Sc5Au4Al intermetallic in P4/mmm was studied in r2SCAN meta-GGA, where its mean Bader basin volume V_Bader of Sc equals 11.3 Å³, its mean Bader basin volume V_Bader of Au equals 28.0 Å³ and its mean Bader basin volume V_Bader of Al equals 25.4 Å³.

Within r2SCAN meta-GGA, EuB2O4 (europium(II) metaborate) in Pbcn is found to have a mean Bader basin volume V_Bader of Eu of 18.4 Å³, a mean Bader basin volume V_Bader of B of 1.6 Å³ and a mean Bader basin volume V_Bader of O of 15.9 Å³.

Within r2SCAN meta-GGA, MgNi3B in Pm-3m is found to have a mean Bader basin volume V_Bader of Mg of 5.5 Å³, a mean Bader basin volume V_Bader of Ni of 14.3 Å³ and a mean Bader basin volume V_Bader of B of 7.5 Å³.

Within r2SCAN meta-GGA, the magnesium indium aluminum oxide MgInAlO4 in P4122 is found to have a mean Bader basin volume V_Bader of Mg of 4.5 Å³, a mean Bader basin volume V_Bader of In of 13.8 Å³, a mean Bader basin volume V_Bader of Al of 3.2 Å³ and a mean Bader basin volume V_Bader of O of 13.5 Å³.

Within r2SCAN+U, the cesium tungsten fluoride Cs3WF6 in P4/mnc is found to have a mean Bader basin volume V_Bader of Cs of 36.2 Å³, a mean Bader basin volume V_Bader of W of 14.0 Å³ and a mean Bader basin volume V_Bader of F of 16.9 Å³.

Within r2SCAN meta-GGA, Y2AuB2 in Cmmm is found to have a mean Bader basin volume V_Bader of Y of 14.8 Å³, a mean Bader basin volume V_Bader of Au of 28.5 Å³ and a mean Bader basin volume V_Bader of B of 13.1 Å³.

the thallium mercury tin chloride Tl2HgSnCl4 in C2/m was studied in r2SCAN+rVV10, where its mean Bader basin volume V_Bader of Tl equals 28.2 Å³, its mean Bader basin volume V_Bader of Hg equals 33.7 Å³, its mean Bader basin volume V_Bader of Sn equals 22.2 Å³ and its mean Bader basin volume V_Bader of Cl equals 29.9 Å³.

Within r2SCAN meta-GGA, Y8FeAg2 intermetallic in C2/m is found to have a mean Bader basin volume V_Bader of Y of 22.2 Å³, a mean Bader basin volume V_Bader of Fe of 42.5 Å³ and a mean Bader basin volume V_Bader of Ag of 41.1 Å³.

MgHf3 intermetallic in I4/mmm was studied in r2SCAN meta-GGA, where its mean Bader basin volume V_Bader of Mg equals 6.2 Å³ and its mean Bader basin volume V_Bader of Hf equals 26.8 Å³.

Within r2SCAN+rVV10, C12H20N2O6 in P-1 is found to have a mean Bader basin volume V_Bader of C of 7.2 Å³, a mean Bader basin volume V_Bader of H of 5.1 Å³, a mean Bader basin volume V_Bader of O of 17.0 Å³ and a mean Bader basin volume V_Bader of N of 12.6 Å³.

Within r2SCAN meta-GGA, the yttrium nickel selenide Y7NiSe5 in Cmcm is found to have a mean Bader basin volume V_Bader of Y of 18.1 Å³, a mean Bader basin volume V_Bader of Ni of 36.9 Å³ and a mean Bader basin volume V_Bader of Se of 31.3 Å³.

SrLaRh intermetallic in R-3m was studied in r2SCAN+rVV10, where its mean Bader basin volume V_Bader of Sr equals 32.4 Å³, its mean Bader basin volume V_Bader of La equals 33.2 Å³ and its mean Bader basin volume V_Bader of Rh equals 38.1 Å³.

Within r2SCAN+rVV10, YLaO2Br2 in P4mm is found to have a mean Bader basin volume V_Bader of La of 18.9 Å³, a mean Bader basin volume V_Bader of Y of 14.1 Å³, a mean Bader basin volume V_Bader of O of 12.7 Å³ and a mean Bader basin volume V_Bader of Br of 33.0 Å³.

MgCu3Zn9 in C2/m was studied in r2SCAN meta-GGA, where its mean Bader basin volume V_Bader of Mg equals 6.7 Å³, its mean Bader basin volume V_Bader of Cu equals 13.7 Å³ and its mean Bader basin volume V_Bader of Zn equals 15.0 Å³.

Within r2SCAN+rVV10, Bi2Se3 (bismuth triselenide) in P21/m is found to have a mean Bader basin volume V_Bader of Bi of 24.0 Å³ and a mean Bader basin volume V_Bader of Se of 34.8 Å³.

Ni(IO3)2 in P21 was studied in r2SCAN meta-GGA, where its mean Bader basin volume V_Bader of Ni equals 8.8 Å³, its mean Bader basin volume V_Bader of I equals 16.3 Å³ and its mean Bader basin volume V_Bader of O equals 14.9 Å³.